corundum (Al2O3), beryllium at the aluminum position, charge +1, spin 1, about C1 symmetry, nucleus: O with 3 Al at 1.81 to 1.86 Å, 2.63 Å from the atom with the most spin | HSE06 | ¹⁷O HFC principal value A_ii (lowest in magnitude): 0.14 MHz | principal component of A(¹⁷O) with the second-largest magnitude: -2.12 MHz | largest-magnitude principal value of the ¹⁷O hyperfine tensor: -12.6 MHz | core-polarization contribution to the ¹⁷O isotropic hyperfine coupling constant: 3.89 MHz
monoclinic ZrO2 (P2_1/c, #14), germanium at the zirconium position complexed with a vacant oxygen site, charge -1, spin 1/2, on the O site with 3 Zr at a mean 2.09 Å, about C1 symmetry, nucleus: O with 1 Ge at 1.88 Å and 2 Zr at 2.05 to 2.16 Å, 1.88 Å from the atom with the most spin | HSE06 | ¹⁷O HFC principal value A_ii (lowest in magnitude): -12.2 MHz | principal component of A(¹⁷O) with the second-largest magnitude: -13.5 MHz | largest-magnitude principal value of the ¹⁷O hyperfine tensor: -29.9 MHz | core-polarization contribution to the ¹⁷O isotropic hyperfine coupling constant: 3.55 MHz
monoclinic HfO2 (P21/c), S on O's site next to interstitial H, charge 0, spin 1/2, on the O site with 3 Hf at a mean 2.08 Å, about C1 symmetry, nucleus: O with 3 Hf at 2.05 to 2.13 Å and 1 H at 2.20 Å, 2.2 Å from the atom with the most spin | HSE06 (remark: this charge is never the stable one) | ¹⁷O HFC principal value A_ii (lowest in magnitude): -16.2 MHz | principal component of A(¹⁷O) with the second-largest magnitude: -16.5 MHz | largest-magnitude principal value of the ¹⁷O hyperfine tensor: -36.9 MHz | core-polarization contribution to the ¹⁷O isotropic hyperfine coupling constant: 5.42 MHz
rock salt MgO, nitrogen at the oxygen position complexed with a vacant magnesium site, charge -1, spin 1, about C2v symmetry, nucleus: O with 6 Mg at 2.10 to 2.11 Å, 5.93 Å from the atom with the most spin, mean of 2 alike | HSE06 | ¹⁷O HFC principal value A_ii (lowest in magnitude): 0.01 MHz | principal component of A(¹⁷O) with the second-largest magnitude: 0.02 MHz | largest-magnitude principal value of the ¹⁷O hyperfine tensor: -0.60 MHz | core-polarization contribution to the ¹⁷O isotropic hyperfine coupling constant: 0.13 MHz
alpha-quartz SiO2, hafnium at the silicon position complexed with a sodium interstitial defect, charge 0, spin 1/2, about C1 symmetry, nucleus: O with 2 Si at 1.62 to 1.63 Å, 3.39 Å from the atom with the most spin | HSE06 (remark: this charge is never the stable one) | ¹⁷O HFC principal value A_ii (lowest in magnitude): -15.5 MHz | principal component of A(¹⁷O) with the second-largest magnitude: -15.6 MHz | largest-magnitude principal value of the ¹⁷O hyperfine tensor: -20.7 MHz | core-polarization contribution to the ¹⁷O isotropic hyperfine coupling constant: 0.91 MHz